DFT results

TaN (tantalum mononitride) (space group P$\bar{6}$2m), B interstitial migration, at rest B takes a site of N and pushes that atom out, in the fastest direction, along [001], under 1 bar each of B2H6 and H2, as if the solution stayed dilute and no compound formed | RPBE + harmonic transition-state theory on rescaled r2SCAN geometries and vibrations (remark: not checked against measurements; one saddle of the network is mostly a move of host atoms, with an assumed prefactor) | log10 of the permeability in atoms/(m s) (100 °C) -54.9 | log10 of the permeability in atoms/(m s) (400 °C) -17.9 | log10 of the permeability in atoms/(m s) (800 °C) -0.6
Ta (tantalum metal) (space group Im$\bar{3}$m), N interstitial migration, under 1 bar each of NH3 and H2, as if the solution stayed dilute and no compound formed | r2SCAN+rVV10 + harmonic transition-state theory on rescaled r2SCAN geometries and vibrations (remark: the same calculation in r2SCAN missed its lab check on diffusivities; beyond the dilute limit, so only a formal value) | log10 of the permeability in atoms/(m s) (100 °C) 35.6 | log10 of the permeability in atoms/(m s) (400 °C) 30.3 | log10 of the permeability in atoms/(m s) (800 °C) 28.1
Fe (iron) (space group Im$\bar{3}$m), Cl interstitial migration, ferromagnetic, under 1 bar each of HCl and H2, as if the solution stayed dilute and no compound formed | r2SCAN + harmonic transition-state theory on rescaled RPBE geometries and vibrations (remark: not checked against measurements; the small cell strains the interstitial, raising its energy; the small cell strains the saddle, raising its energy; this functional tends to overestimate metals' moments) | log10 of the permeability in atoms/(m s) (100 °C) -52.8 | log10 of the permeability in atoms/(m s) (400 °C) -21.8 | log10 of the permeability in atoms/(m s) (800 °C) -7.2
Ti$_{2}$AlN (space group P6$_{3}$/mmc), C interstitial migration, at rest C takes a site of N and pushes that atom out, in the fastest direction, within the (001) plane, under 1 bar each of CH4 and H2, as if the solution stayed dilute and no compound formed | r2SCAN+rVV10 + harmonic transition-state theory on rescaled r2SCAN geometries and vibrations (remark: not checked against measurements; the lowest interstitial has a host atom off its site, which may take a high barrier to reach; in the undisturbed crystal it would dissolve less, bind to vacancies more strongly and perhaps move faster; reaching this path from the most stable site may cost more; beyond the dilute limit, so only a formal value) | log10 of the permeability in atoms/(m s) (800 °C) 13.6